Simulation summary

| Crystal | Symmetry | Theory | Volume [Å³/atom] |
|---|---|---|---|
| rock-salt HfC | Fm-3m | PBE | 13 |